tetragonal CoNiRhPt (I-4m2) by DFT-r2SCAN => unsigned quadrupole coupling constant (QCC) of Ni 3.32 MHz, highest pure quadrupole resonance frequency of nickel 1.66 MHz, electric field gradient (EFG) Vzz at rhodium nuclei 2.68 ×10²¹ V/m², (Vxx − Vyy)/Vzz at the Rh site 0.00
tetragonal Ti₂Fe₅GaB₂ (P4/mbm) by DFT-r2SCAN => unsigned quadrupole coupling constant (QCC) of Ga 3.37 MHz, highest pure quadrupole resonance frequency of gallium 1.68 MHz, electric field gradient (EFG) Vzz at boron nuclei -0.33 ×10²¹ V/m², (Vxx − Vyy)/Vzz at the B site 0.43, unsigned quadrupole coupling constant (QCC) of B 0.324 MHz, highest pure quadrupole resonance frequency of boron 0.167 MHz
tetragonal HfCo₂SiB (I4mm) by DFT-r2SCAN => unsigned quadrupole coupling constant (QCC) of Co 9.29 MHz, highest pure quadrupole resonance frequency of cobalt 1.93 MHz, electric field gradient (EFG) Vzz at silicon nuclei 0.58 ×10²¹ V/m², (Vxx − Vyy)/Vzz at the Si site 0.00, electric field gradient (EFG) Vzz at boron nuclei 0.31 ×10²¹ V/m², (Vxx − Vyy)/Vzz at the B site 0.00
tetragonal Sr₂Zn₃InSn₄ (P-4m2) by DFT-r2SCAN => unsigned quadrupole coupling constant (QCC) of In 130 MHz, highest pure quadrupole resonance frequency of indium 21.7 MHz
monoclinic Y₂ScZrN₄ (P2/m) by DFT-r2SCAN => unsigned quadrupole coupling constant (QCC) of Zr 6.67 MHz, highest pure quadrupole resonance frequency of zirconium 1.77 MHz
ZnMo2O4 (Fd-3m) by r2SCAN+U => unsigned quadrupole coupling constant (QCC) of Mo 0.450 MHz, highest pure quadrupole resonance frequency of molybdenum 0.131 MHz, electric field gradient (EFG) Vzz at oxygen nuclei 3.00 ×10²¹ V/m², (Vxx − Vyy)/Vzz at the O site 0.04, unsigned quadrupole coupling constant (QCC) of O 1.86 MHz, highest pure quadrupole resonance frequency of oxygen 0.557 MHz
tetragonal Hf₂TiNbO (P4/mmm) by DFT-r2SCAN => unsigned quadrupole coupling constant (QCC) of Ti 7.37 MHz, highest pure quadrupole resonance frequency of titanium 1.58 MHz, electric field gradient (EFG) Vzz at niobium nuclei 0.92 ×10²¹ V/m², (Vxx − Vyy)/Vzz at the Nb site 0.00, unsigned quadrupole coupling constant (QCC) of Nb 7.15 MHz, highest pure quadrupole resonance frequency of niobium 1.19 MHz
tetragonal Cs₂CaMgBi₂ (P-4m2) by r2SCAN+rVV10 => unsigned quadrupole coupling constant (QCC) of Ca 0.815 MHz, highest pure quadrupole resonance frequency of calcium 0.175 MHz, electric field gradient (EFG) Vzz at magnesium nuclei 0.76 ×10²¹ V/m², (Vxx − Vyy)/Vzz at the Mg site 0.00, unsigned quadrupole coupling constant (QCC) of Mg 3.64 MHz, highest pure quadrupole resonance frequency of magnesium 1.09 MHz
monoclinic KCoTaSe₃ (P2₁/m) by DFT-r2SCAN => unsigned quadrupole coupling constant (QCC) of Co 56.8 MHz, highest pure quadrupole resonance frequency of cobalt 11.4 MHz, electric field gradient (EFG) Vzz at tantalum nuclei -12.4 ×10²¹ V/m², (Vxx − Vyy)/Vzz at the Ta site 0.21, unsigned quadrupole coupling constant (QCC) of Ta 954 MHz, highest pure quadrupole resonance frequency of tantalum 204 MHz
orthorhombic Be₂MnBr₆ (Ibam) by r2SCAN+U+rVV10 => unsigned quadrupole coupling constant (QCC) of Mn 15.4 MHz, highest pure quadrupole resonance frequency of manganese 4.19 MHz
orthorhombic lithium metaborate dihydrate (Pbca) by DFT-r2SCAN => unsigned quadrupole coupling constant (QCC) of B 0.221 MHz, highest pure quadrupole resonance frequency of boron 0.117 MHz
orthorhombic CaLaCuSe₃ (Cmcm) by r2SCAN+rVV10 => unsigned quadrupole coupling constant (QCC) of La 17.7 MHz, highest pure quadrupole resonance frequency of lanthanum 3.67 MHz, electric field gradient (EFG) Vzz at copper nuclei -0.93 ×10²¹ V/m², (Vxx − Vyy)/Vzz at the Cu site 0.73, unsigned quadrupole coupling constant (QCC) of Cu 4.97 MHz, highest pure quadrupole resonance frequency of copper 2.70 MHz